Formula	System	Method	Remark	D_0 [eV]
reaction AlCl(OSiH3)(g) → Al(OSiH3)(g) + Cl(g)	-	CCSD(T)//ωB97X-D3(BJ)	not checked against measurements	2.92
gas-phase dissociation HfCp(NH2)3 → Hf(NH2)3 + Cp	-	ωB97M-V//ωB97X-D3(BJ)	not checked against measurements	4.40
reaction CoF3(g) → CoF2(g) + F(g)	-	ωB97M-V//ωB97X-D3(BJ)	not checked against measurements	2.90
the gas-phase dissociation CrOBr → CrO + Br	-	r2SCAN-D4//ωB97X-D3(BJ)	not checked against measurements	3.80
the gas-phase dissociation AlH3(py) → AlH3 + pyridine	py: pyridine	ωB97M-V//ωB97X-D3(BJ)	not checked against measurements	1.23
dissociation of gaseous MgI(NH2) into MgI and NH2	-	PBE0-D3(BJ)//ωB97X-D3(BJ)	not checked against measurements	3.31
dissociation of gaseous LaCl3(OH2) into LaCl3 and H2O	-	PBE0-D3(BJ)//ωB97X-D3(BJ)	not checked against measurements	0.97
gas-phase dissociation TiCl3(NHtBu) → TiCl3 + NHtBu	-	PBE0-D3(BJ)//ωB97X-D3(BJ)	not checked against measurements	3.25
reaction CF2BrI(g) → CF2I(g) + Br(g)	-	PBE0-D3(BJ)//ωB97X-D3(BJ)	not checked against measurements	2.62
dissociation of gaseous Rh(CO)(PH3) into Rh(PH3) and CO	-	PBE0-D3(BJ)//ωB97X-D3(BJ)	not checked against measurements	1.84
the gas-phase dissociation PdI → Pd + I	-	B2GP-PLYP-D3(BJ)//ωB97X-D3(BJ)	not checked against measurements; includes a large, rough spin-orbit shift	1.99
reaction MoF3Cl(g) → MoF2Cl(g) + F(g)	-	r2SCAN-D4//ωB97X-D3(BJ)	not checked against measurements	4.79